Computed values

cleavage of the Si-Si bond in the silicon model cluster Si(SiH3)2(OH)-SiH3 by HF assisted by a second HF in water, associative reaction path, 1 M etchant as a preformed complex, 3 added explicit waters; ωB97M-V/SMD//B3LYP-D4 (remark: this method missed its lab check); reactant complex (RC) electronic energy relative to infinitely separated reactants -25.3 kJ/mol